Cu2Pd5Hf (1 0 0) [I4/mmm] (film 4.0 angstroms in thickness) was studied in DFT (r2SCAN), where its surface energy equals 1.80 J/m2.

Within MS1, the (010) surface of In5NP3As [Cm] (4.0 Å film) (remark: doubtful: it includes the strain energy of another functional's geometry) is found to have a surface energy of 0.48 J/m2.

In3PtIr2Mg3 (10-10) [P-62m] (film 19.7 angstroms in thickness) was studied in vdW-DF-C09 (remark: doubtful: it includes the strain energy of another functional's geometry), where its surface energy equals 1.54 J/m2.

Within hybrid DFT (HSE06), the (010) surface of In3GaPAs3 [Cm] (4.2 Å film) is found to have a surface energy of 0.45 J/m2.

AuW (1 1 0) [Pm-3m] (film 9.0 angstroms in thickness) was studied in EAM (force field), where its surface energy equals 1.03 J/m2.

HgCd3Se4 (1 1 0) [Pmc2_1] (film 11.3 angstroms in thickness) was studied in hybrid DFT (HSE06), where its surface energy equals 0.23 J/m2.

Within vdW-DF-cx, Zn2Ni3W (1 1 0) [P4/mmm] (film 3.8 angstroms in thickness) (remark: doubtful: it includes the strain energy of another functional's geometry) is found to have a surface energy of 2.41 J/m2.

Ir2BaAs2 (1 0 0) [I4/mmm] (film 8.1 angstroms in thickness) was studied in optB88-vdW (remark: doubtful: it includes the strain energy of another functional's geometry), where its surface energy equals 1.07 J/m2.

In3Pd2PtY3 (10-10) [P-62m] (film 6.6 angstroms in thickness) was studied in HSE12s (remark: doubtful: it includes the strain energy of another functional's geometry), where its surface energy equals 1.32 J/m2.

The (001) surface of MgRuO4 [P2/c] (10.1 Å film) was studied in BEEF-vdW (remark: doubtful: it includes the strain energy of another functional's geometry), where its surface energy equals 0.98 J/m2.

The (100) surface of Mg2Cd3Se2Te3 [Imm2] (6.7 Å film) was studied in DFT (r2SCAN) (remark: doubtful: the cells may differ in a second way, such as a distortion that only some of them made, so their differences needn't come from the stated change), where its surface energy equals 0.36 J/m2.

Sn10Au4Ni (0001) [R-3m] (film 19.9 angstroms in thickness) was studied in MACE-MPA-0 (machine-learned potential), where its surface energy equals 0.33 J/m2.

Within hybrid DFT (HSE06), the (010) surface of TaPd2 [Immm] (7.7 Å film) (remark: doubtful: it includes the strain energy of another functional's geometry) is found to have a surface energy of 2.57 J/m2.

Within DFT (r2SCAN), CuAu5 (10-10) [P-62m] (film 12.7 angstroms in thickness) is found to have a surface energy of 1.07 J/m2.

Co5Fe (10-10) [P-3m1] (film 6.8 angstroms in thickness) was studied in hybrid DFT (HSE06) (remark: doubtful: it includes the strain energy of another functional's geometry), where its surface energy equals 3.47 J/m2.

ZnCdBa2O2S2 (11-20) [P3m1] (film 8.2 angstroms in thickness) was studied in SevenNet-0+D3(BJ) (machine-learned potential), where its surface energy equals 0.60 J/m2.

Within DFT (r2SCAN), magnesium carbodiimide (11-20) [P6_3/mmc] (film 6.5 angstroms in thickness) is found to have a surface energy of 0.79 J/m2.

SrBa (3 1 1) [Fd-3m] (film 11.5 angstroms in thickness) was studied in DFT (PBEsol), where its surface energy equals 0.42 J/m2.

Within MEAM (force field), the (110) surface of Mn3Co5Ni2 [P4/mmm] (3.4 Å film) (remark: not the ground state) is found to have a surface energy of 1.82 J/m2.

The (010) surface of LuNi [Pnma] (8.0 Å film) was studied in DFT (r2SCAN), where its surface energy equals 1.56 J/m2.

The (10-11) surface of Rh2AgSn4 [R-3m] (3.6 Å film) was studied in PET-MAD-S 1.6 (machine-learned potential), where its surface energy equals 0.89 J/m2.

In4AgMg5 (1 1 0) [P4/mmm] (film 4.6 angstroms in thickness) was studied in DFT (PBEsol), where its surface energy equals 0.71 J/m2.

Cu2HfSi2 (1 0 0) [I4/mmm] (film 7.4 angstroms in thickness) was studied in r2SCAN+SOC, where its surface energy equals 1.87 J/m2.

The (0001) surface of HfPd3 [R-3m] (4.6 Å film) was studied in TM (remark: doubtful: it includes the strain energy of another functional's geometry), where its surface energy equals 2.07 J/m2.

Within MACE-MPA-0 (machine-learned potential), the (11-20) surface of Ag6Al [R-3] (3.8 Å film) is found to have a surface energy of 0.85 J/m2.

ZnCd3S3Te (11-20) [R3m] (film 12.4 angstroms in thickness) was studied in hybrid DFT (HSE06) (remark: doubtful: it includes the strain energy of another functional's geometry), where its surface energy equals 0.60 J/m2.

Within HISS, the (110) surface of V9Mo2 [C2/m] (11.9 Å film) (remark: doubtful: it includes the strain energy of another functional's geometry) is found to have a surface energy of 2.96 J/m2.

thallous triiodide (0 0 1) [Pnma] (film 19.1 angstroms in thickness) was studied in WC (remark: doubtful: it includes the strain energy of another functional's geometry), where its surface energy equals 0.10 J/m2.

Within PET-OMAD-S (machine-learned potential), the (100) surface of Zr2Sb [I4/mmm] (6.1 Å film) is found to have a surface energy of 1.57 J/m2.

KRbSe5 (0 1 0) [Cm] (film 12.6 angstroms in thickness) was studied in DFT (PBEsol), where its surface energy equals 0.27 J/m2.

CoAsTe (0 0 1) [P2_13] (film 8.9 angstroms in thickness) was studied in r2SCAN+rVV10, where its surface energy equals 1.09 J/m2.

Within PET-OMAD-S (machine-learned potential), CuLa2Si (11-20) [R3m] (film 4.2 angstroms in thickness) is found to have a surface energy of 0.99 J/m2.